Calculated properties

crystal  space group  method  result
1T-niobium ditelluride  -  r2SCAN+rVV10  partial DOS of Nb 4d states at E_F per eV and Nb atom 1.16; partial DOS of Te 5s states at E_F per eV and Te atom 0.013; partial DOS of Te 5p states at E_F per eV and Te atom 0.24
Mg5Pt4Ag  P4/mmm  r2SCAN  partial DOS of Pt 5d states at E_F per eV and Pt atom 0.12; partial DOS of Ag 4d states at E_F per eV and Ag atom 0.032
hexagonal Y6MnAs2  #189  r2SCAN+rVV10  partial DOS of Y 4d states at E_F per eV and Y atom 0.39; partial DOS of Mn 3d states at E_F per eV and Mn atom 0.16; partial DOS of As 4s states at E_F per eV and As atom 0.003; partial DOS of As 4p states at E_F per eV and As atom 0.041
Ti4PdZn  P4/mmm  r2SCAN  partial DOS of Ti 3d states at E_F per eV and Ti atom 0.74; partial DOS of Pd 4d states at E_F per eV and Pd atom 0.20; partial DOS of Zn 3d states at E_F per eV and Zn atom 0.014